First-principles data

At the DFT-r2SCAN level, YPtSb (yttrium platinum antimonide) (F-43m) shows a largest principal value of the r2SCAN BTE lattice thermal conductivity tensor at 300 K of 4.18 W/(m·K) and a r2SCAN isotope effect P = (κ_pure − κ_nat)/κ_nat on the lattice thermal conductivity at 300 K of 0.3 %. According to DFT-r2SCAN, a (11-22)-oriented surface of intermetallic ScHf5 (P-62m) has a surface energy of 2.04 J m⁻². According to DFT-r2SCAN, Sr2Ir2Ge (strontium iridium germanide) (C2/c) has a majority-minus-minority spin polarisation of the current of 0.00 %, a lowest Drude plasma frequency in any crystal direction of 1.11 eV, a ħω_p (largest principal component) of 2.55 eV, a ρ_0λ of 63.7 10⁻¹⁶ Ω m², a ρλ figure of merit along the optimum axis of 33.6 10⁻¹⁶ Ω m² and a ρλ along the worst axis of 141.7 10⁻¹⁶ Ω m². At the r2SCAN+rVV10 level, a (110)-oriented surface of Cs2S3 (dicesium trisulfide) (Cmc2_1) shows an E_vac − E_VBM of 3.56 eV. At the perturbation theory (r2SCAN) level, Mg4Se3S (R3m) shows a clamped-ion permittivity ε_∞ used for AMSET transport calculations of 4.1. According to perturbation theory (r2SCAN), BaPb3Te4 (barium lead telluride) (R-3m) (temperature: 600, bands: hse06, carriers: holes, doping: 19) has a clamped-ion permittivity ε_∞ used for AMSET transport calculations of 13.6. According to DFT-r2SCAN, Ti4MoN4 (titanium molybdenum nitride) (I4/m) has a cell volume per atom of 10.4 Å3/atom. According to r2SCAN, harmonic, CdSnGeSbP (P1) (element: Cd) has a minimum optical phonon frequency at q = 0 (r2SCAN, imaginary given as negative) of 37 cm^-1, a r2SCAN wavenumber of the highest optical mode at Γ excluding the non-analytical term of 304 cm^-1, a maximum phonon wavenumber at the r2SCAN level of 314 cm^-1, an average phonon frequency ⟨ω⟩ calculated with r2SCAN of 144 cm^-1, a first phonon band gap edge ratio from r2SCAN (upper/lower, 1 when there is no gap) of 1.08 and a r2SCAN zero-point vibrational energy of 26.8 meV/atom.